rev-vdW-DF2//r2SCAN+rVV10 predicts that bis(cyclopentadienyl)cobalt adsorbed on a-HfO2 with a surface OH coverage of 6.7 per nm² (1.19 nm² of surface per supercell) (remark: not checked against measurements; one patch of a glass that a learned potential made) has an E_ads of the molecule (negative = bound) of -0.90 eV.